Calculations on Li2CN2 in R-3 with r²SCAN yield an elastic shear modulus of 8 GPa and an E of 22 GPa. With r²SCAN, we obtain for Ti2CuZn in Fm-3m, no. 225 a net magnetization of 0.42 μ_B/atom. Calculations on Sc3NCl3 in I4132, no. 214 (wavelength: 1000, thickness: 10) with r2SCAN, for the best-conducting or the mean polarisation (remark: above a zero of ε1 at 1.01 eV that is too damped to count) yield a lowest plasmon energy ħω_p (highest-conductivity or averaged polarization) of 19.97 eV. With r²SCAN, we obtain for LaSnSbO6 in P312 a density of 6.13 g/cm^3, a formation energy with respect to competing phases of -8 meV per atom and a cohesive energy of 5.33 eV atom⁻¹.